With r2SCAN, against HSE06's band edges, we obtain for F at an interstitial site in tetragonal ordered Hf0.25Zr0.75O2 (space group I-42m) a donor CTL below the CB minimum of 3.93 eV, an acceptor level above the VBM of 1.90 eV and an energy separation between the deepest defect level and the nearest band edge of 1.90 eV.

Calculations on a substitutional N impurity at the S site in tetragonal ordered Cd0.5Zn0.5S (space group P-4m2) with r2SCAN, against HSE06's band edges yield a donor CTL below the CB minimum of 2.36 eV, an acceptor level above the VBM of 0.70 eV and an energy separation between the deepest defect level and the nearest band edge of 0.70 eV.

With r2SCAN, against HSE06's band edges, we obtain for a substitutional Co impurity at the Ge site in tetragonal Be1 Ge2 N4 Zn1 (space group I-4) a donor CTL below the CB minimum of 2.63 eV, an acceptor level above the VBM of 1.88 eV and an energy separation between the deepest defect level and the nearest band edge of 1.88 eV.

Calculations on N vacancy in PbCN2 (space group Pnma) with a hydrogen-like model (on r2SCAN+rVV10's band mass) (remark: a hydrogen-like estimate) yield a donor CTL below the CB minimum of 0.01 eV and an energy separation between the deepest defect level and the nearest band edge of 0.01 eV.

Calculations on interstitial N in CuIn2AsS2 (space group I-4m2) with r2SCAN, against HSE06's band edges yield a donor CTL below the CB minimum of 0.34 eV and an energy separation between the deepest defect level and the nearest band edge of 0.30 eV.

With r2SCAN, against HSE06's band edges, we obtain for Ni on Si's site in tetragonal SiS2 (space group I-42d) a donor CTL below the CB minimum of 3.69 eV, an acceptor level above the VBM of 1.38 eV and an energy separation between the deepest defect level and the nearest band edge of 1.62 eV.

Calculations on a Te interstitial in diindium pentatelluride(I) (space group Cc) with r2SCAN+rVV10, against HSE06's band edges yield a donor CTL below the CB minimum of 0.96 eV.

Calculations on interstitial Cu in MgTa2N3 (space group P63/mcm) with a hydrogen-like model (on r2SCAN's band mass) (remark: a hydrogen-like estimate) yield a donor CTL below the CB minimum of 0.00 eV and an energy separation between the deepest defect level and the nearest band edge of 0.00 eV.

With r2SCAN, against HSE06's band edges, we obtain for Zn vacancy in CdZn2S3 (space group Cc) a donor CTL below the CB minimum of 2.25 eV and an energy separation between the deepest defect level and the nearest band edge of 1.21 eV.

Calculations on Be at an interstitial site in cubic ordered CdTe0.875Se0.125 (space group F-43m) with r2SCAN+rVV10, against HSE06's band edges yield a donor CTL below the CB minimum of 0.05 eV.

Calculations on Cu on Al's site in Na3Ca3AlP4 (space group P63mc) with r2SCAN, against HSE06's band edges yield a donor CTL below the CB minimum of 1.64 eV and an energy separation between the deepest defect level and the nearest band edge of 0.90 eV.

With r2SCAN, against HSE06's band edges, we obtain for a substitutional Ga impurity at the Si site in tetragonal ordered Mg0.5Cd0.5SiP2 (space group I-4) a donor CTL below the CB minimum of 1.81 eV, an acceptor level above the VBM of 0.30 eV and an energy separation between the deepest defect level and the nearest band edge of 0.30 eV.

Calculations on a substitutional Ag impurity at the Sb site in triclinic ordered Sb2Se2.625S0.375 (space group P-1) with r2SCAN+rVV10, against HSE06's band edges yield a donor CTL below the CB minimum of 1.00 eV, an acceptor level above the VBM of 0.47 eV and an energy separation between the deepest defect level and the nearest band edge of 0.50 eV.

Calculations on Ag at an interstitial site in orthorhombic As1 In1 S3 (space group Cmc21) with r2SCAN+rVV10, against HSE06's band edges yield a donor CTL below the CB minimum of 0.21 eV, an acceptor level above the VBM of 1.29 eV and an energy separation between the deepest defect level and the nearest band edge of 0.21 eV.

Calculations on a substitutional Bi impurity at the Se site in orthorhombic ordered CdSe0.75S0.25 (space group Pmn21) with r2SCAN+rVV10, against HSE06's band edges yield a donor CTL below the CB minimum of 1.09 eV, an acceptor level above the VBM of 1.16 eV, an energy separation between the deepest defect level and the nearest band edge of 0.64 eV, a defect emission peak energy of 0.85 eV and a classical energy barrier to non-radiative capture at the defect of 0.61 eV.

Calculations on a substitutional vanadium impurity at the Sn site in monoclinic tritin tetroxide (space group P21/c) with r2SCAN+rVV10, against HSE06's band edges yield a donor CTL below the CB minimum of 1.94 eV, an acceptor level above the VBM of 1.55 eV and an energy separation between the deepest defect level and the nearest band edge of 0.94 eV.

With a hydrogen-like model (on r2SCAN's band mass), we obtain for a substitutional Hf impurity at the Sc site in monoclinic N6 Sc5 Y1 (space group C2/m) (remark: a hydrogen-like estimate) a donor CTL below the CB minimum of 0.00 eV and an energy separation between the deepest defect level and the nearest band edge of 0.00 eV.

Calculations on F at an interstitial site in orthorhombic germanium(II) oxide (space group P212121) with r2SCAN, against HSE06's band edges yield a donor CTL below the CB minimum of 0.96 eV, an acceptor level above the VBM of 0.68 eV and an energy separation between the deepest defect level and the nearest band edge of 0.68 eV.

Calculations on interstitial Ag in Sb8Se9S3 (space group P-1) with r2SCAN+rVV10, against HSE06's band edges yield a donor CTL below the CB minimum of 0.42 eV, an acceptor level above the VBM of 1.07 eV and an energy separation between the deepest defect level and the nearest band edge of 0.42 eV.

Calculations on a substitutional Rh impurity at the Zr site in monoclinic ordered Hf0.5Zr0.5O2 (space group P21/c) with r2SCAN, against HSE06's band edges yield a donor CTL below the CB minimum of 4.11 eV, an acceptor level above the VBM of 1.86 eV and an energy separation between the deepest defect level and the nearest band edge of 1.86 eV.

Calculations on interstitial H in Sm3Cu3Sb4 (space group I-43d) with a hydrogen-like model (on r2SCAN's band mass) (remark: a hydrogen-like estimate; 4f levels left out) yield a donor CTL below the CB minimum of 0.00 eV and an energy separation between the deepest defect level and the nearest band edge of 0.00 eV.

With a hydrogen-like model (on r2SCAN+rVV10's band mass), we obtain for Cl on S's site in Bi3O2S3 (space group I4/mmm) (remark: a hydrogen-like estimate) a donor CTL below the CB minimum of 0.00 eV and an energy separation between the deepest defect level and the nearest band edge of 0.00 eV.

With r2SCAN, against HSE06's band edges, we obtain for a substitutional vanadium impurity at the Sn site in tetragonal Be1 P2 Sn1 (space group I-42d) a donor CTL below the CB minimum of 1.61 eV, an acceptor level above the VBM of 0.47 eV and an energy separation between the deepest defect level and the nearest band edge of 0.47 eV.

With r2SCAN, against HSE06's band edges, we obtain for a substitutional Mo impurity at the Pt site in pyrite platinum pernitride a donor CTL below the CB minimum of 2.02 eV, an acceptor level above the VBM of 0.69 eV and an energy separation between the deepest defect level and the nearest band edge of 0.69 eV.

Calculations on Cu at an interstitial site in orthorhombic Ba1 Mg2 O3 (space group Immm) with r2SCAN, against HSE06's band edges yield a donor CTL below the CB minimum of 0.50 eV and an energy separation between the deepest defect level and the nearest band edge of 0.50 eV.

Calculations on a substitutional B impurity at the Si site in tetragonal ordered Cd0.5Zn0.5SiAs2 (space group I-4) with r2SCAN, against HSE06's band edges yield a donor CTL below the CB minimum of 1.68 eV.

Calculations on Al at an interstitial site in B1 lead sulphide with a hydrogen-like model (on r2SCAN+rVV10's band mass) (remark: a hydrogen-like estimate) yield a donor CTL below the CB minimum of 0.00 eV and an energy separation between the deepest defect level and the nearest band edge of 0.01 eV.

Calculations on interstitial Li in ZnSiO3 (space group Ibam) with r2SCAN, against HSE06's band edges (remark: relaxed again into space group Pbca, with a volume 21% smaller than its try's) yield a donor CTL below the CB minimum of 0.35 eV and an energy separation between the deepest defect level and the nearest band edge of 0.35 eV.

With r2SCAN+rVV10, against HSE06's band edges, we obtain for F at an interstitial site in trigonal tellurium a donor CTL below the CB minimum of 0.32 eV, an acceptor level above the VBM of 0.28 eV and an energy separation between the deepest defect level and the nearest band edge of 0.28 eV.

With r2SCAN, against HSE06's band edges, we obtain for Li at an interstitial site in B-niobia a donor CTL below the CB minimum of 0.17 eV and an energy separation between the deepest defect level and the nearest band edge of 0.17 eV.

Calculations on interstitial Na in GeAsSe (space group Pnna) with r2SCAN+rVV10, against HSE06's band edges yield a donor CTL below the CB minimum of 0.34 eV, an acceptor level above the VBM of 1.92 eV and an energy separation between the deepest defect level and the nearest band edge of 0.34 eV.

Calculations on Ni at an interstitial site in orthorhombic perovskite barium titanium oxide with r2SCAN, against HSE06's band edges yield a donor CTL below the CB minimum of 0.00 eV and an energy separation between the deepest defect level and the nearest band edge of 1.00 eV.